formula & symmetry & system & theory & average DOS within approximately ±0.2 eV of the Fermi level [states/eV per atom] \\
\hline
Ni$_{5}$SiP & P4/mmm, no. 123 & - & rMS-RPBEl & 0.557 \\
CaAl$_{3}$Zn & I4mm, no. 107 & lattice fixed to that of CaMg$_{3}$Zn & BEEF-vdW & 0.327 \\